Ru<sub>2</sub>Zn<sub>3</sub>Sn<sub>2</sub> (Pnma); r²SCAN+rVV10; formation energy -0.20 eV/atom
CdZn<sub>2</sub>Se<sub>3</sub> (Cc); r2SCAN meta-GGA; r2SCAN electronic dielectric constant 6.47
scheelite-type barium tungstate; r²SCAN+U; net magnetic moment μ 0.00 μB/atom
wurtzite-stannite Cu<sub>2</sub>CdSiSe<sub>4</sub>; HSE06 with spin-orbit coupling, on the junction's k-mesh; computed band gap of the junction material with spin-orbit coupling 1.57 eV
Cd<sub>2</sub>SeS (P3m1); HSEsol; formation energy -0.74 eV/atom
NiTiO3 (R3c); r²SCAN+U (remark: without scattering by spins); lattice thermal conductivity along the a axis at 300 K from the Boltzmann transport equation with r2SCAN+U 13.29 W/m-K; b-axis κ<sub>L</sub> at 300 K from the phonon BTE with r2SCAN+U 13.29 W/m-K; lattice thermal conductivity along the c axis at 300 K (BTE, r2SCAN+U) 13.39 W/m-K; maximum directional κ<sub>L</sub> at 300 K from the r2SCAN+U phonon Boltzmann transport equation 13.39 W/m-K; r2SCAN+U BTE mean phonon thermal conductivity at 300 K neglecting phonon-isotope scattering 13.49 W/m-K
BaNiTeO6 (P312); r²SCAN+U; four-phonon contribution to the total scattering rate of heat-carrying phonons at 300 K (BTE, r2SCAN+U) 5.4 %
Pm<sub>3</sub>Tm (P6<sub>3</sub>/mmc); r2SCAN meta-GGA; calculated density 7.31 g/cm³; density of states at the Fermi energy 1.22 per eV per atom
CdSbS<sub>2</sub>Cl (Pnma); r²SCAN+rVV10; net magnetic moment μ 0.00 μB/atom
ThAl<sub>2</sub> (Fd-3m), (100) facet; r2SCAN meta-GGA; workfunction 3.39 eV
Ga2SiTe (P-4m2), temperature: 600, bands: hse06, carriers: electrons, doping: 19; AMSET without the carriers' screening of phonons (r²SCAN's bands fitted to HSE06's, with spin-orbit coupling); thermoelectric power from AMSET for 10¹⁹ electrons/cm³ at 600 K -269 μV/K; maximum n-type power factor at 600 K (AMSET) 22.9 μW/(cm K²); n-type PF_max at 600 K (AMSET, best axis) 25.6 μW/(cm K²); AMSET peak σS² along the most favourable axis divided by σS² along the least favourable axis at equal n-type doping and 600 K 1.2; peak n-type ZT at 600 K with an assumed lattice thermal conductivity 0.68
Ba2Pt (R-3m); r2SCAN meta-GGA; ρ(300 K) 21.9 uOhm cm
Mg<sub>3</sub>TeSe<sub>2</sub> (Cmc2<sub>1</sub>); r2SCAN meta-GGA; r2SCAN electronic dielectric constant 4.53
Ca<sub>2</sub>AgIn (Pmma); r2SCAN meta-GGA; net magnetic moment μ 0.00 μB/atom
Sc<sub>3</sub>N<sub>2</sub>S (P6<sub>3</sub>/mmc), (10-10) facet; r²SCAN+rVV10; workfunction 2.86 eV
CuZnGaSe<sub>3</sub> (Cm); r²SCAN+rVV10; net magnetic moment μ 0.00 μB/atom
Sm<sub>3</sub>NiSi<sub>2</sub> (Pnma), (101) facet; r2SCAN meta-GGA; surface energy σ 0.96 J/m^2
HfTa5Mo6 (Immm), (101) surface; r²SCAN+rVV10; workfunction 4.06 eV
barium dititanate (Cmcm), (001) facet; r2SCAN meta-GGA (remark: perhaps lowered by a distortion); surface energy σ 0.44 J/m^2
Sr2Hf7O16 (R-3); r²SCAN0; optical permittivity ε<sub>opt</sub> 3.84; lowest optical phonon frequency ω<sub>opt</sub>(Γ) 100 cm^-1; max. Gamma-point phonon frequency (incl. LO/TO splitting) 811 cm^-1
Ba<sub>2</sub>ZnN<sub>2</sub> (I4/mmm); r2SCAN meta-GGA; elastic shear modulus 25 GPa; Young's modulus 65 GPa
La<sub>5</sub>Si<sub>3</sub>O (I4/mcm), (112) facet; r2SCAN meta-GGA; surface energy σ 0.86 J/m^2
Tb<sub>2</sub>CoGa<sub>8</sub> (P4/mmm); r2SCAN meta-GGA; calculated density 7.96 g/cm³; formation energy ΔE<sub>cp</sub> relative to the most competing phases 18 meV per atom; density of states at the Fermi energy 0.32 per eV per atom
ErBiO<sub>3</sub> (Pnma); HSE06 hybrid DFT (remark: 4f levels left out); computed minimum direct energy gap 3.96 eV
AgCu<sub>2</sub>PS<sub>4</sub> (Pmn2<sub>1</sub>), (010) facet; r²SCAN+rVV10; ionisation energy 5.36 eV
iron(III) niobate (C2/m); r²SCAN+U; maximum local moment m<sub>max</sub> 3.93 μB; net magnetization 0.00 T; ferromagnetic stabilization energy relative to the lowest competing magnetic order -86 meV per magnetic atom
YAl<sub>3</sub>N<sub>4</sub> (Cm); r²SCANh; computed band gap 3.70 eV
In5Sb3S3 (Pmm2); the Bethe-Salpeter equation for an X-ray absorption spectrum (on r²SCAN's bands) (remark: at one of S's 2 sites); BSE absorption cross-section at the first S K-edge peak 0.33 Mb
Sr<sub>2</sub>ZnSbP (P-6m2); r2SCAN meta-GGA; net magnetic moment μ 0.00 μB/atom
CsMn<sub>2</sub>V<sub>2</sub>O<sub>7</sub>Cl (Pma2); r²SCAN+U; bulk modulus B 44 GPa
clathrate-I Ge<sub>19</sub>Sb<sub>4</sub>I<sub>4</sub>; r²SCAN0; ε(0) 20.4
yttrium oxyselenide (P-3m1); r2SCAN meta-GGA; lattice thermal conductivity along the a axis at 300 K from the Boltzmann transport equation with r2SCAN 15.75 W/m-K; lattice thermal conductivity along the b axis at 300 K (BTE, r2SCAN) 15.75 W/m-K; c-axis phonon thermal conductivity κ<sub>ph</sub> at T = 300 K (Boltzmann transport equation, r²SCAN meta-GGA) 13.60 W/m-K; r2SCAN BTE mean free path Λ<sub>50</sub> at 50% thermal conductivity accumulation at 300 K 39.1 nm; average LTC at 300 K excluding isotope scattering, from r2SCAN Boltzmann transport calculations 15.67 W/m-K; Γ<sub>4ph</sub>/Γ<sub>total</sub> of heat-carrying phonons at 300 K (r2SCAN, BTE) 4.9 %